The Mn_Ga–Va_N center in wurtzite GaN (charge +3, spin 2, about Cs symmetry, nucleus: Ga with 4 N at 1.92 to 1.98 Å, 2.97 Å from the atom with the most spin, mean of 2 alike) was studied in PBEsol on HSE06 geometries (remark: the isotropic part lacks core polarization), where its Fermi contact term for ⁶⁹Ga equals 14.1 MHz and its anisotropic part (A∥ − a_iso)/2 of the ⁶⁹Ga hyperfine interaction equals 1.55 MHz.